Computed values

LaFeAl2O6 (P4/mmm) by DFT (r2SCAN) (remark: not the ground state) -> DOS near E_F (about ±0.2 eV) 0.099 states/eV per atom, spin polarization around the Fermi energy -99.44 %, largest local magnetic moment (spin contribution) 3.954 μ_B